Computed values

wurtzite zinc oxide in P63mc, (Li_{Zn}–N_{O}) defect complex, charge -1, C3v symmetry, local vibrational mode: the 2nd highest of 4, 2-fold degenerate, in a phonon gap; RPBE at r2SCAN's lattice (remark: its lab check passed, but had no case like this); harmonic vibrational wavenumber: 337 1/cm
CH3CH(CH2)CH3 adlayer on Al-terminated Al3Ta(110), lateral cell area: 1.4 nm²; r2SCAN+rVV10//rev-vdW-DF2 (remark: not checked against measurements; at best metastable in rev-vdW-DF2; may be far too high, as forms that rebuild the surface were set aside); adlayer formation energy per adsorbate at 6.5/nm², with gaseous CH4 and H2 as reference states: 3.53 eV
Pt2Mo-type Ni2V in Immm, c > b > a; r2SCAN + Boltzmann transport with electron-phonon scattering (remark: this method missed its lab check); a-axis phonon-limited resistivity at 295 K: 9.44 micro-ohm cm; phonon-limited electrical resistivity along b at 295 K: 13.2 micro-ohm cm; phonon-limited electrical resistivity along c at 295 K: 41.8 micro-ohm cm; phonon-limited resistivity 3/Tr(σ) at 295 K: 14.6 micro-ohm cm; phonon-limited electron mean free path at 295 K, calculated as ρλ divided by the phonon-limited resistivity: 4.72 nm
indium zinc oxide (amorphous, 1 In per 5 Zn), Zn atom (bonded to 4 O; 2.98 Å from the defect) at interstitial H (charge +1; as a hydroxyl; nearest metals Zn at 2.5 Å, Zn at 2.5 Å, Zn at 2.6 Å, Zn at 2.7 Å and Zn at 2.8 Å); LAK on r2SCAN geometries (remark: such values missed their lab check; a learned potential made the glass; includes a lasting rearrangement of the glass); ⁶⁷Zn C_Q: 14.2 MHz
gaseous tetrafluorooxotungsten (WOF4), F atom (bonded to W; one of 4 alike), isolated, in vacuum; RPBE ΔSCF on r2SCAN+rVV10 geometries (remark: its lab check passed, but lacked some of these elements); F 1s photoelectron peak position on a vacuum-referenced binding-energy scale calibrated with one experimental line: 692.92 eV; ΔBE(F 1s) vs. F bonded to H in HF(g): -1.39 eV
TiO2 termination of the clean tetragonal SrTiO3(001) surface, etch step CF4(g) → CF2 (on 1 O) + 2 F (each on 1 Ti) (CF4 breaking its C-F bond), A = 1.21 nm² per surface cell; HSE06-D3(BJ)//r2SCAN+rVV10 (remark: not checked against measurements); activation barrier relative to the adsorbed state: 2.36 eV; energy of the TS referenced to the separated reactants: 2.09 eV; reverse barrier: 4.12 eV; overall energy barrier (largest energy rise from any state to any later state): 2.36 eV
gas-phase dissociation SnH3(OSiMe3) → SnH3 + OSiMe3; PBE0-D3(BJ)//ωB97X-D3(BJ) (remark: not checked against measurements); BDE at 0 K: 3.87 eV
pyrrole adsorbed on hydroxylated monoclinic HfO2(-111), with 2.3 terminal OH and 2.3 bridging OH per nm², molecular adsorption, coverage 0.76 nm⁻²; ωB97M-V//r2SCAN+rVV10 (remark: not checked against measurements); E_slab+ads − E_slab − E_ads,free: -1.06 eV
gaseous AsCl2(OtBu)⁻, doublet, anion of: (tert-butoxy)dichloroarsine; ωB97X-D3(BJ); As Hirshfeld charge: 0.21 e; Hirshfeld atomic charge of each Cl: -0.46 e; q_Hirshfeld(OtBu): -0.30 e; Hirshfeld spin population on the As atom: 0.77; Hirshfeld atomic spin population of each Cl: 0.06; Hirshfeld spin on the OC(CH3)3 fragment: 0.11
gas-phase SiH2Cl2 activation by RhCl(PF3)2 through oxidative addition to yield Rh(SiH2Cl)Cl2(PF3)2; ωB97X-D3(BJ) (remark: a species has a lower, rearranged form); Hirshfeld charge on Rh in the product: 0.15 e
threefold-coordinated Si atom with one dangling bond and three Si neighbours, near the interface between Al2O3 and Si(001), 0.9 Å into the Si from interface 1, the upper (001) face of Si against Al2O3, total charge +1, reaction: Si-H + H on an anion → bare Si + H2; r2SCAN (remark: one path at one site in one model; the end is hardly a minimum; the same calculation in HSE06 missed its lab check); reverse barrier: 0.01 eV; energy of the final state relative to the initial state: 1.80 eV
gas-phase dissociative ionization e⁻ + APTES → Si(OEt)3 + NH2CH2CH2CH2⁺ (rearranged) + 2 e⁻, parent molecule: (3-aminopropyl)triethoxysilane; PBE0-D3(BJ)//ωB97X-D3(BJ) (remark: not checked against measurements); thermochemical threshold Eth(0 K): 9.63 eV
OH⁻ + In(OH)2 fragmentation channel in DEA to gaseous In(OH)3; ωB97M-V//ωB97X-D3(BJ) (remark: not checked against measurements); thermochemical threshold Eth(0 K): 1.82 eV
gas-phase dissociative ionization e⁻ + TaEtCl3 → TaEtCl2 + Cl⁺ + 2 e⁻; B2GP-PLYP-D3(BJ)//ωB97X-D3(BJ) (remark: not checked against measurements; a ground state's spin is unsure); thermochemical threshold Eth(0 K): 17.62 eV
Al (aluminum) in Fm-3m, interstitial H paired with Si substituting for Al, 3.29 Å pair in a 108-site cell, 3 host atoms common to both first shells, H–Al coordination number 6; r2SCAN (remark: not checked against measurements); Eb (positive if bound): -0.100 eV
ZB gallium arsenide, vacant As lattice site, defect charge +3, carrier-phonon scattering not included; r2SCAN + T-matrix and Boltzmann transport (remark: this method missed its lab check on dopants that give free carriers; the defect's scattering is probably a little low; a lower structure may have been missed; this charge state may not be the stable one); defect concentration for a 10% reduction in lattice thermal conductivity at 300 K: 3.6e+18 per cm³; defect concentration for a 50% reduction in lattice thermal conductivity at 300 K: 4.8e+19 per cm³
low-k organosilicate glass (SiCOH) with a 2:3 CH3:Si ratio (Si27C18O45H54 supercell), one NH3 molecule, guest stationary in the most stable position of one cell, its centre 2.29 Å from the nearest atom of the empty glass, nearest guest–host pair N–Si at 2.03 Å; r2SCAN+rVV10 (remark: the glass is a bond-switching model); net charge of the molecule from Bader analysis: 0.06 e; max. bond length (molecule): 1.023 Å; max. atomic displ. (host atoms): 0.68 Å; distortion energy of the glass matrix: 1.14 eV
gas-phase dissociative electron attachment e⁻ + BMe(NH2)2 → B(NH2)2 + CH3⁻; B2GP-PLYP-D3(BJ)//ωB97X-D3(BJ) (remark: not checked against measurements); thermochemical threshold Eth(0 K): 4.43 eV
amorphous In-Ga oxide (In:Ga = 1:2), In atom (bonded to 5 O; 3.85 Å from the defect) at an O vacancy (charge +2; the missing O was bonded to 4 Ga; nearest metals Ga at 2.1 Å, Ga at 2.1 Å, Ga at 2.1 Å, Ga at 2.2 Å and Ga at 3.3 Å); LAK on r2SCAN geometries (remark: such values missed their lab check, which had only other elements; a learned potential made the glass); QCC C_Q for In-115: -212 MHz
amorphous In-Ga-Zn-O (In:Ga:Zn = 3:1:1), O atom (bonded to 3 In and 1 Zn; 3.79 Å from the defect) at interstitial H (charge +1; as a hydroxyl; nearest metals In at 2.4 Å, In at 2.5 Å, In at 2.6 Å, Ga at 3.1 Å and In at 3.1 Å); HSE06 on r2SCAN geometries (remark: such values missed their lab check; a learned potential made the glass); ¹⁷O C_Q: 2.00 MHz
interstitial N2 in amorphous InGaZnO_x (In:Ga:Zn = 2:1:1), relative to N2 gas with EF at the conduction band minimum, for a void-adjacent site whose q = 0 configuration is N2 bound end-on to Zn at 2.40 Å, distal N not metal-bound; HSE06 (remark: a learned potential made the glass; not checked against measurements; without dispersion; one site in one model); ΔEf (charge 0): 1.65 eV
non-crystalline InGaZnO4, O atom (bonded to 1 In, 1 Ga and 1 Zn; 3.73 Å from the defect) at interstitial H (charge +1; as a hydroxyl; nearest metals Ga at 2.4 Å, Zn at 2.4 Å, Zn at 2.5 Å, Zn at 2.8 Å and Ga at 2.9 Å); HSE06 on r2SCAN geometries (remark: such values missed their lab check; a learned potential made the glass); ¹⁷O C_Q: -3.13 MHz
a-Al2O3 (7.2 OH/nm²), reaction O-H* + Ru(dmbd)(CO)3 → O-Ru(CO)3(dmbd·H)* (Ru(dmbd)(CO)3 = tricarbonyl(2,3-dimethylbutadiene)ruthenium), 1.11 nm² supercell, gas pressure 10 Pa; transition-state theory on HSE06-D3(BJ)//r2SCAN+rVV10 (remark: r2SCAN+rVV10 missed its lab check on sticking probabilities; a lower path may exist; one patch of a glass that a learned potential made; the slab has a lower form; with estimated vibrations); decadic logarithm of the rate coefficient in s⁻¹ for reaction out of the adsorbed state at 250 °C: 0.3
gaseous Al(CH3)ClI, at 10 Pa with 100 Pa N2 as the bath gas; unimolecular rate theory on ωB97M-V//PBE0-D3(BJ) (remark: this method missed its lab check on main-group rates); log10 of the upper-bound overall first-order rate of one-step unimolecular decomposition in s⁻¹ at 100 °C: -31.2; log10 of the upper-bound overall first-order rate of one-step unimolecular decomposition in s⁻¹ at 200 °C: -21.0; log10 of the upper-bound overall first-order rate of one-step unimolecular decomposition in s⁻¹ at 300 °C: -14.4; log10 of the upper-bound overall first-order rate of one-step unimolecular decomposition in s⁻¹ at 400 °C: -9.8; T at which k_uni,max = 0.01 s⁻¹ (upper bound, all one-step unimolecular decomposition channels): 715 °C